| Formula | Symmetry | Method | Enthalpy of formation [eV atom⁻¹] |
|---|---|---|---|
| Y5Ta2O12 | No. 12 | r2SCAN+D3(BJ)-ATM | -3.67 |
| Pb6CdSTe6 | R3m | HSE | -0.46 |